Simulation summary

Si (C2/m) by LDA -> lowest optical phonon at the zone centre (negative if imaginary) 77.76 cm⁻¹
PSbSr3 (Pmmn, #59) by HSE06 -> formation energy -1.2 eV/atom
ZrNiAl-type AlGdPd by PBEsol -> transverse speed of sound in a polycrystal 2.019 km/s, elastic Debye temperature 250.3 K
GaNiO6Si2 (R3, #146), ordered, space group R3, 50% unlike pairs by PBEsol+DMFT -> largest lasting moment of a d shell in the paramagnet 1.872 μB, largest instantaneous moment of a d shell 1.910 μB
Pb2ZrTiO6 (P4mm) by LDA -> formation energy -2.7 eV/atom
Al10TaW (P312, #149) by HSE06 -> lowest optical phonon at the zone centre (negative if imaginary) 117.1 cm⁻¹
MgRuSc2 (P4/mmm, #123) by LDA -> bulk modulus 78 GPa
BrCl5K2V (I4mm, #107), constrained to the Tl2VCl5Br lattice by HSE06 -> largest spin moment on one atom 1.184 μB
V5Tl (Cmmm) by PBEsol -> density of states within about 0.2 eV of the Fermi level 0.763 states/eV per atom, shear modulus (Hill average) 77.13 GPa, Young's modulus (Hill average) 201.5 GPa, Poisson's ratio (Hill average) 0.306, longitudinal speed of sound in a polycrystal 5.583 km/s, transverse speed of sound in a polycrystal 2.950 km/s
Hg2Zn2SSe3 (R3m) by MS-PBEl (remark: doubtful: it includes the strain energy of another functional's geometry) -> formation energy -0.4 eV/atom
AlCo2GaPd2Ti2 (P-4m2, #115), constrained to the Mn2Co2Pd2GaAl lattice by r2SCAN -> density of states within about 0.2 eV of the Fermi level 0.346 states/eV per atom, spin polarisation near the Fermi level 45.17 %, largest spin moment on one atom 1.577 μB
SnS2 (stannic sulfide), freestanding sheet by LDA (remark: without LO-TO splitting) -> highest zone-center phonon 367 cm-1